Simulation summary

When a LaOI/WTeS van der Waals heterostructure is calculated with HSE06 with r2SCAN's spin-orbit shift, the theoretical Eg(WTeS) is 1.65 eV and the theoretical Eg(LaOI) is 4.50 eV.